Computed values

[HSE06] Ag2MgSiO4 (I-4, No. 82) (remark: or more): smallest HSE06-calculated vertical energy difference between the electron band and the next band near the CB edge = 3 eV
[HSE06] calcium indium oxide (Fd-3m, No. 227) (remark: or more): smallest HSE06-calculated vertical energy difference between the electron band and the next band near the CB edge = 3 eV